Calculated properties

When an isolated neutral Na–Pd atom pair (spin-polarized (unrestricted), lowest state found) is calculated with scalar-relativistic r2SCAN, the expectation value of S² (0.5 Å apart) is 0.76, the expectation value of S² (0.6 Å apart) is 1.87, the expectation value of S² (0.7 Å apart) is 1.00, the expectation value of S² (0.8 Å apart) is 0.77, the expectation value of S² (0.9 Å apart) is 0.76 and the expectation value of S² (1 Å apart) is 0.76.
When NbPd2 in Immm, #71 is calculated with DFT (r2SCAN) (remark: not checked against measurements), the squared Drude plasma energy (along a) is 50.4 eV², the squared Drude plasma energy (along b) is 37.5 eV² and the squared Drude plasma energy (along c) is 20.0 eV².
When the bcc W symmetric tilt GB (Σ57, rotation axis [1-10], GB plane (445)) is calculated with RPBE (remark: the same calculation in r2SCAN missed its lab check), the grain boundary energy is 2.395 J/m².
When the gas-phase dissociative ionization e⁻ + Ni(CO)2(PMe3) → Ni(CO)(PMe3)⁺ + CO + 2 e⁻ is calculated with PBE0-D3(BJ)//ωB97X-D3(BJ) (remark: not checked against measurements; the double hybrid and the other functionals disagree), the thermochemical threshold energy at 0 K is 7.60 eV.
We ran ωB97M-V//PBE0-D3(BJ) on the gas-phase reaction VCl3(NCO) → VCl3 + NCO (remark: not checked against measurements; unsure, as CCSD(T) disagrees) and found that its bond dissociation enthalpy at 298 K is 285.9 kJ/mol, its Gibbs energy of reaction at 298 K and 1 bar is 239 kJ/mol, its Gibbs energy of reaction at 500 K and 1 bar is 205 kJ/mol and its Gibbs energy of reaction at 700 K and 1 bar is 172 kJ/mol.
We ran r2SCAN+rVV10 on Mo(C6H6)2 adsorbed on a full inhibitor layer of bis(dimethylamino)dimethylsilane (bound by SiMe2(NMe2)2 → SiC4H12N* + C2H6N*; 1.1 per nm²) on bare TiN(100) surface (A = 1.78 nm² per cell) (remark: its electronic state is in doubt) and found that its shortest distance from the molecule's H to the surface's Ti is 3.09 Å, its height of the precursor's Mo above the undisturbed layer's top heavy atom is 2.8 Å and its net Bader charge of the adsorbed molecule is -0.01 e.
We ran ωB97M-V//r2SCAN+rVV10 on BuPO3H2 adsorbed on Si(100)-(2×1), with one OH and one H on each dimer, and every OH on the same side of the row (0.42 intact molecules per nm²) (remark: not checked against measurements) and found that its adsorption energy (negative if bound) is -1.19 eV.
We ran optB88-vdW//rev-vdW-DF2 on adsorbed BCl3 on Mo(111) (remark: the same calculation in rev-vdW-DF2 missed its lab check) and found that its adsorption energy (negative if bound) is -2.62 eV and its formation energy (against HCl(g), BH3(g) and H2(g)) is -5.04 eV.
We ran a collision-limit estimate on CCSD(T)//PBE0-D3(BJ) on the gas-phase reaction TaCl4(OtBu) → TaCl3(OtBu) + Cl (remark: not checked against measurements) and found that its log10 of an upper bound on the high-pressure rate constant in s⁻¹ (200 °C) is -23.9, its log10 of an upper bound on the high-pressure rate constant in s⁻¹ (300 °C) is -16.6 and its log10 of an upper bound on the high-pressure rate constant in s⁻¹ (400 °C) is -11.6.
When the reaction Mo(Cp)* → Mo* + (Cp)* on Si-terminated Mo3Si(110) is calculated with rev-vdW-DF2 (remark: this method puts whole depositions too far uphill), the reaction energy (each species adsorbed separately) is 2.14 eV.
We ran r2SCAN-D4//ωB97X-D3(BJ) on the gas-phase ion-pair dissociation e⁻ + SnHCl2 → SnCl2⁺ + H⁻ + e⁻ (remark: not checked against measurements) and found that its thermochemical threshold energy at 0 K is 10.27 eV.
We ran LAK on r2SCAN geometries on a hydroxyl's H at interstitial H (charge -1; with two electrons trapped on metals) in amorphous indium gallium zinc oxide with an atomic ratio of In:Ga:Zn = 5:1:6 (remark: such values missed their lab check, which had only other elements; a learned potential made the glass; most sites may ionize in a larger cell; some sites aren't minima in HSE06; most sites include a lasting rearrangement of the glass; most sites are probably less stable than at charge +1) and found that its size of the quadrupole coupling C_Q of ²H (mean over 16 sites) is 0.239 MHz, its size of the quadrupole coupling C_Q of ²H (lowest of 16 sites) is 0.149 MHz, its size of the quadrupole coupling C_Q of ²H (highest of 16 sites) is 0.291 MHz, its scatter (1σ) of the size of the quadrupole coupling C_Q of ²H (over 16 sites) is 0.044 MHz, its size of the quadrupole coupling C_Q of ²H (mean over the 4 sites where its O is bonded to 2 In and 1 Zn) is 0.247 MHz and its size of the quadrupole coupling C_Q of ²H (mean over the 5 sites where its O is bonded to 1 In and 1 Zn) is 0.234 MHz.
When the aqueous ligand substitution [Ti(OH)4(H2O)2] + H3PO4 → [TiO(HPO4)(H2O)4] + H2O (ligand, in any protonation state: phosphate) is calculated with r2SCAN-D4/SMD//B3LYP-D4 with 12 explicit outer waters (remark: not checked against measurements, and ωB97M-V/SMD's mean absolute error on binding constants is 1.8 log units), the log10 of the equilibrium constant at 25 °C is 4.5.
When a Cl atom (bonded to Al, and to Al of the surface) of intact adsorbed AlMe2Cl on bare α-Al2O3(0001) (coverage 0.73 per nm²) is calculated with HSE06 ΔSCF on r2SCAN+rVV10 geometries (remark: not checked against measurements), the core-level Cl 2p3/2 binding-energy shift (relative to Cl bonded to Al in gaseous AlMe2Cl) is -0.46 eV.
When an O atom (bonded to 2 In and 2 Zn; 3.42 Å from the defect) at an O vacancy holding one H (charge -1; as H on metal; the missing O was bonded to 4 Zn; nearest metals Zn at 1.8 Å, Zn at 1.9 Å, Zn at 2.1 Å, Zn at 2.7 Å and Zn at 3.1 Å) in a-In-Zn-O (cation ratio In:Zn = 1:5) is calculated with HSE06 on r2SCAN geometries (remark: such values missed their lab check; a learned potential made the glass; it may ionize in a larger cell; metals trap two of the electrons, and in HSE06 such forms are almost never as stable as charge +1), the quadrupole coupling C_Q of ¹⁷O is -2.72 MHz.
We ran transition-state theory with Eckart tunneling on r2SCAN-D4//ωB97X-D3(BJ) on Al(CH3)2Cl + SiH2Cl2 → Al(SiHCl2)(CH3)Cl + CH4 (silylation, gas phase) (remark: not checked against measurements) and found that its log10 of the rate constant in cm³ molecule⁻¹ s⁻¹ (100 °C, high-pressure limit) is -30.3, its log10 of the rate constant in cm³ molecule⁻¹ s⁻¹ (200 °C, high-pressure limit) is -27.1, its log10 of the rate constant in cm³ molecule⁻¹ s⁻¹ (300 °C, high-pressure limit) is -24.9 and its log10 of the rate constant in cm³ molecule⁻¹ s⁻¹ (400 °C, high-pressure limit) is -23.4.
We ran HSE06 on r2SCAN geometries on an In atom (neighbours O at 2.09, 2.11, 2.17 and 2.19 Å; H at 2.03 Å; nearest metal Ga at 2.90 Å; 1.8 Å from the defect) at an O vacancy holding one H (charge 0; as H on metal; the missing O was bonded to 2 In and 1 Ga; nearest metals In at 1.8 Å, Ga at 1.9 Å, In at 2.4 Å, Ga at 3.2 Å and Ga at 3.3 Å) in a-In-Ga-O (cation ratio In:Ga = 1:2) (remark: not checked against measurements; a learned potential made the glass; it may ionize in a larger cell; this method's Ga and In couplings were 30 to 70% too small in two measured radicals; the isotropic part lacks core polarization; this form is never the stable one in HSE06) and found that its isotropic ¹¹⁵In hyperfine coupling is 640 MHz, its principal ¹¹⁵In hyperfine value (smallest in size) is 599 MHz, its principal ¹¹⁵In hyperfine value (middle in size) is 604 MHz and its principal ¹¹⁵In hyperfine value (largest in size) is 715 MHz.
We ran HSE06-D3(BJ)//r2SCAN+rVV10 on the reaction [C4H9S]* + Ru(tmm)(CO)3 → [C4H9S]Ru(tmm)(CO)2* + CO (Ru(tmm)(CO)3 = tricarbonyl(trimethylenemethane)ruthenium) at a full inhibitor layer of butanethiol (bound by BuSH + OH* → C4H9S* + H2O; 5.2 per nm²), less one molecule per cell, on amorphous InGaZnO4 with 6.9 OH per nm² (1.16 nm² cell) (remark: not checked against measurements; one patch of a glass that a learned potential made; the separated products may be too high; the slab has a lower form) and found that its reaction energy (from the separated reactants to the separated products) is 1.19 eV.
When the CH3N(CH2)CH3* + O* → CH3N(CH)CH3* + OH* step on the (0001) surface of Ru is calculated with harmonic transition-state theory on optB88-vdW//rev-vdW-DF2 (remark: the same calculation in rev-vdW-DF2 missed its lab check on barriers), the log10 of the forward rate constant in s⁻¹ (200 °C, per site at unit coverages) is -1.7, the log10 of the forward rate constant in s⁻¹ (300 °C, per site at unit coverages) is 0.9, the log10 of the forward rate constant in s⁻¹ (400 °C, per site at unit coverages) is 2.8 and the log10 of the backward rate constant in s⁻¹ (300 °C, per site at unit coverages) is 4.5.
When the gas-phase dissociative electron attachment e⁻ + Ti(NMe2)(OH)2 → Ti(NMe2)(OH)⁻ + OH is calculated with CCSD(T)//ωB97X-D3(BJ) (remark: not checked against measurements; spin-contaminated), the thermochemical threshold energy at 0 K is 4.98 eV.
We ran G0W0@r2SCAN + r2SCAN relaxation energies on a C_Mg center in magnesium aluminate spinel in Fd-3m, #227 (remark: the host's gap may be too narrow; not converged with the cell's size; not checked against measurements) and found that its transition level above valence band (+2/0) is 5.33 eV and its transition level above valence band (0/-1) is 6.14 eV.
When an H atom (neighbours Ga at 1.74 Å (which has 4 O), Ga at 1.81 Å (4 O); nearest O at 2.44 and 2.44 Å) at an O vacancy holding one H (charge 0; as H on metal; the missing O was bonded to 3 Ga; nearest metals Ga at 1.8 Å, Ga at 2.0 Å, Ga at 2.3 Å, In at 2.9 Å and Zn at 3.1 Å) in amorphous In-Ga-Zn oxide (In:Ga:Zn = 1:4:1) is calculated with HSE06 on r2SCAN geometries (remark: a learned potential made the glass; the structure isn't a minimum in HSE06; this form is never the stable one in HSE06), the net s spin on the atom (in its PAW sphere) is 0.003 electrons.
We ran RPBE//rev-vdW-DF2 on the surface reaction NH2* → NH* + H* on the Al-terminated γ-TiAl(110) surface (remark: not checked against measurements) and found that its reaction energy (each species adsorbed separately) is -0.31 eV.
When Hf on Si's site next to a vacancy of O in α-quartz SiO2 in P3221 (charge -1, spin 1/2, about C1 symmetry, nucleus: Si with 4 O at 1.58 to 1.63 Å, 3.23 Å from the atom with the most spin) is calculated with r2SCAN on HSE06 geometries (remark: a lower, rearranged state exists; the isotropic part lacks core polarization), the isotropic ²⁹Si hyperfine coupling a is -11.8 MHz and the axial ²⁹Si hyperfine coupling b (A∥ = a + 2b) is -0.86 MHz.
We ran r2SCAN on r2SCAN+rVV10 geometries on the reaction Hf-O + NH3 → Hf-NH2 + H-O of one molecule with one Hf-O bond in HfO2 glass (one bond chosen as representative, 2.04 Å long, coordination 6 O at the attacked Hf and 3 Hf at the leaving O, angles to the bond at that O 103° and 140°) (remark: the same calculation in r2SCAN+rVV10 missed its lab check on reaction energies; a learned potential made the glass; other bonds change too; the search is unsure in glasses with a metal; the attacked bond doesn't fully break; counted from a lower form of the glass) and found that its reaction energy (from the free gas and the empty glass, negative if favourable) is 1.91 eV.
We ran r2SCAN+rVV10 on an anatase cell of 8 TiO2 units with 1 of its titanium atoms replaced by cerium (stress-free, space group Cmm2, the ideal anatase cell's axes a ≤ b) (remark: not checked against measurements; functionals give different space groups; the cell is polar, so this may be a frozen ferroelectric's response; includes local shifts around the defects) and found that its ionic polarization from formal charges is 8.0 μC/cm².
We ran rev-vdW-DF2 on Ni(cyclo[CCHCHCHCH])(NO)* → Ni(NO)* + cyclo[CCHCHCHCH]* on Si-terminated NiSi2(111) (remark: this method puts whole depositions too far uphill) and found that its reaction energy (each species adsorbed separately) is 0.36 eV.
When interstitial C at the metastable form of the coincidence interface of Al-terminated θ-CuAl2(001) with N-terminated WC-type TaN(0001) (A = 1.08 nm² per solute, coincidence lattice of 3:15 surface meshes, azimuthal rotation 15°, TaN strained by 0.1% and -3.7%) is calculated with DFT (r2SCAN) (remark: not checked against measurements; an idealized interface, with no sites tried inside the TaN; the clean interface may be only metastable; a lower structure may exist), the segregation energy from an interstitial site in bulk CuAl2 (negative if bound) (most stable site) is -0.43 eV.
We ran r2SCAN+rVV10 on the reaction B-C + HF → B-F + H-C of one molecule with one B-C bond in amorphous SiBCN with 8 at.% H (Si28B24N54C8H10 model) (at one 1.59 Å bond picked for a low transition state, with the attacked B bonded to 2 N and 1 C, and the leaving C to 3 B and 1 Si at angles of 99°, 116° and 126° to the bond, at the transition state) (remark: the glass is a bond-switching model) and found that its imaginary wavenumber with the rest of the glass held still is 715 cm-1, its distance from the attacked B to the leaving C is 1.72 Å, its distance from the attacked B to the molecule's F is 1.99 Å, its distance from the molecule's F to the transferred H is 1.20 Å and its distance from the leaving C to the transferred H is 1.35 Å.
We ran RPBE//rev-vdW-DF2 on Ir(EtCp)(cod) adsorbed on Al/Ir-terminated IrAl(110) precovered with 4.5 Al per nm² (1.79 nm² cell, cod: 1,5-cyclooctadiene) (remark: the same calculation in rev-vdW-DF2 missed its lab check on clean surfaces; it binds differently on the clean surface) and found that its change in adsorption energy from the clean surface (positive if weaker) is -1.74 eV.
When BCl3 adsorbed on Si0.5Ge0.5(100), with OH on each dimer's Si and H on its Ge, on alternate sides of the row (coverage 0.82 per nm², intact) is calculated with ωB97M-V//r2SCAN+rVV10 (remark: not checked against measurements; one random arrangement of the alloy), the adsorption energy (negative if bound) is -1.08 eV.
When the removal of one surface atom as Ru(g) on initially bare RuAl(110), after adsorbing 1.0 I per nm² (1.00 nm² cell) is calculated with RPBE//r2SCAN+rVV10 (remark: not checked against measurements; an upper bound; its electronic state is in doubt; r2SCAN+rVV10's magnetism here may be an artefact), the removal energy (at the easiest site found, with any ligands taken from the surface) is 6.76 eV.